Simulation summary

## tetragonal Bi₂Li₄Te (space group I4/mmm)
DFT (r2SCAN) results
width of the hyperbolic range of photon energy: 1.97 eV
chroma C*: 23
lightness L*: 77
redness a*: 3
yellowness b*: 23
least plasma energy over polarisations: 0.50 eV

## orthorhombic ZrSb₂ (space group Pnma)
DFT (r2SCAN) results
width of the hyperbolic range of photon energy: 0.00 eV
chroma C*: 2
lightness L*: 77
redness a*: -1
yellowness b*: -2
least plasma energy over polarisations: 1.39 eV

## orthorhombic Lu₃B₂N₄ (space group Immm)
DFT (r2SCAN) results
width of the hyperbolic range of photon energy: 0.70 eV
chroma C*: 11
lightness L*: 49
redness a*: -1
yellowness b*: -11
least plasma energy over polarisations: 1.83 eV

## BaPt2Al2 (space group I4/mmm)
DFT (r2SCAN) results
width of the hyperbolic range of photon energy: 0.00 eV
chroma C*: 13
lightness L*: 87
redness a*: -3
yellowness b*: 12
least plasma energy over polarisations: 3.25 eV